DFT results

- otherwise clean Si0.5Ge0.5(001)-2×1, strained to the lattice of Si (−2.0%), reaction Al(CH3)2* → AlCH3* + CH3* (decomposition of an adsorbed fragment; the group's CH3 moves to a surface Si atom that is three or more bonds from its site, and its Al atom bonds to a surface Si atom that is two bonds from its site) at the two atoms of one dimer (Si-Al(CH3)2 and Si-CH3), 2.36 nm² cell: r²SCAN+rVV10 (remark: one random arrangement of the alloy; the surface rearranged as it relaxed) R(C-Si) in the transition-state geometry, new bond 2.44 Å, R(Al-Si) in the transition-state geometry, new bond 2.93 Å, TS bond length of the Al–C bond that is cleaved 2.15 Å, lower-bound estimate of the transition structure's imaginary frequency 277 1/cm